compound & case & theory & remark & atomic s spin population ρ_s in the PAW sphere [electrons] & p-projected spin density integrated over the atomic PAW sphere [electrons] \\
\hline
underdense amorphous InGaZnO4 of density 4.75 g/cm³ & O atom (neighbours Zn at 1.90 Å (which has 2 O), Zn at 1.99 Å (4 O), In at 2.21 Å (6 O); 2.29 Å from the defect) at an O vacancy holding one H (charge 0; as H on metal; the missing O was bonded to 1 In and 3 Zn; nearest metals Zn at 1.8 Å, Zn at 1.9 Å, In at 2.1 Å, Zn at 2.3 Å and Zn at 3.4 Å) & DFT (r2SCAN) & a learned potential made the glass; this form is never the stable one in HSE06 & 0.006 & 0.066 \\